DFT results

[HSE06 on r²SCAN+rVV10 geometries] slab model of the orthorhombic Pca21 ZrO₂ (101) surface (free-standing, 8 cation layers), polar axis along c, under +3% biaxial strain, 1 OH⁻ adsorbed on the positive surface and 1 H⁺ on the negative surface per 39 Å² cell (remark: not checked against measurements): surface energy (mean of both faces, relative to the equally strained crystal and free H2O at 0 K) = 1.09 J/m², energy relative to the bulk monoclinic (P21/c) phase without strain and free H2O at 0 K = 461.2 meV per cation, energy of the equally strained crystal that it was cut from relative to the bulk monoclinic (P21/c) phase without strain = 126.2 meV per cation, energy change from the bare film (per pair of charges put on the faces, taking up H2O, negative if favorable) = -2.033 eV
[one-shot HSE06 on r²SCAN+rVV10 orbitals and geometries] a free-standing (112) film of 8 cation layers cut from tetragonal (P42/nmc) HfO2, indexed on a 3.6 × 3.6 × 5.2 Å cell, with 3 HF taken up on each face per 36 Å² cell (remark: not checked against measurements; it may have no barrier to the lower form; only metastable): surface energy (mean of both faces, relative to the crystal and free HF at 0 K) = -0.97 J/m², energy relative to the bulk monoclinic (P21/c) phase and free HF at 0 K = -120.1 meV per cation, energy change from the bare film (per HF taken up, negative if favorable) = -2.016 eV
[PBEsol on r²SCAN+rVV10 geometries] slab model of the orthorhombic Pca21 Hf₀.₅Zr₀.₅O₂ (010) surface (free-standing, 6 cation layers), P_s along c, interleaved Hf and Zr atomic layers, double-sided NH₃ adsorption, 2 per side per 27 Å² cell (remark: not checked against measurements): surface energy (mean of both faces, relative to the crystal and free NH3 at 0 K) = 0.32 J/m², energy relative to the bulk monoclinic (P21/c) phase and free NH3 at 0 K = 144.4 meV per cation, energy of the crystal that it was cut from relative to the bulk monoclinic (P21/c) phase = 55.2 meV per cation, energy change from the bare film (per NH3 taken up, negative if favorable) = -1.229 eV
[r²SCAN+rVV10] freestanding anatase (I41/amd) TiO₂ (112) slab with 6 cation layers, adsorbate density 2 H₂O/29 Å² on each face (remark: this method missed its lab check): surface energy (mean of both faces, relative to the crystal and free H2O at 0 K) = -0.30 J/m², energy change from the bare film (per H2O taken up, negative if favorable) = -1.347 eV